Simulation summary

Crystal; Symmetry; Functional; Calculated VBM–CBM gap [eV]; measured
VHfB4; Immm, #71; AM05; 0.0; -
GaInO3; R3c, #161; r2SCAN+D4; 2.4; GaInO3 (β-Ga2O3 type, C2/m): band gap 3.3 eV (approximate)